Simulation summary

- MgSb2Te4 in R-3m, temperature: 300: Boltzmann equation in r2SCAN+rVV10 lattice contribution to the thermal conductivity along the least conducting axis at 300 K, calculated by solving the BTE with the r²SCAN functional 0.69 W m⁻¹ K⁻¹, κph anisotropy ratio (max/min, 300 K, r2SCAN-BTE) 2.94, ⟨Γ/ω⟩ (phonon BTE, r2SCAN, 300 K) 3.77 %, coherence fraction κC/(κP + κC) at 300 K from r2SCAN BTE calculations 10.04 %
- VTe4 in P4/mcc: Boltzmann equation in r2SCAN+rVV10 (remark: without scattering by spins) lattice contribution to the thermal conductivity along the least conducting axis at 300 K, calculated by solving the BTE with the r²SCAN functional 3.63 W m⁻¹ K⁻¹, Tr(κL)/3 at 300 K from DFT (r2SCAN) and the Boltzmann transport equation 4.92 W m⁻¹ K⁻¹